{"compound": "inverse spinel Ga2MgO4", "space_group": "No. 74", "system": "neutral Ga on the Mg site (Ga_Mg), 28 atoms per supercell, pure elements as reference", "method": "vdW-DF2", "remark": "doubtful: it includes the strain energy of another functional's geometry", "formation energy [eV]": 4.66}
{"compound": "C49 HfSi2", "system": "neutral Hf vacancy (V_Hf), 30-atom host supercell, Hf-rich regime", "method": "GGA-PBEsol", "formation energy [eV]": 3.17}
{"compound": "orthorhombic PdSe2", "space_group": "Pbca", "system": "neutral Pd-on-Se antisite, 24-atom cell, Se-rich", "method": "rVV10", "formation energy [eV]": 1.53}
{"compound": "Zn3Ti3N", "space_group": "No. 227", "system": "neutral Ti vacancy (V_Ti), 28 atoms per supercell, pure elements as reference", "method": "GGA-PBE", "remark": "doubtful: it includes the strain energy of another functional's geometry", "formation energy [eV]": 3.42}
{"compound": "tetragonal TiBaO3", "space_group": "No. 99", "system": "neutral Ba vacancy (V_Ba), 30 atoms per supercell, pure elements as reference", "method": "GGA-PBEsol", "formation energy [eV]": 9.09}
{"compound": "Nb2CN", "space_group": "No. 44", "system": "neutral N vacancy (V_N), 32 atoms per supercell, pure elements as reference", "method": "PET-OMat-S (machine-learned potential)", "formation energy [eV]": 3.77}
{"compound": "Ti3Ta3Al2C4", "space_group": "P-3m1", "system": "neutral Ti vacancy (3-fold site), 48-atom cell, from the pure elements", "method": "MACE-MPA-0 (machine-learned potential)", "formation energy [eV]": 4.47}
{"compound": "Si2GeC", "space_group": "No. 115", "system": "neutral C on the Si site (C_Si), 32 atoms per supercell, pure elements as reference", "method": "LDA", "formation energy [eV]": 2.69}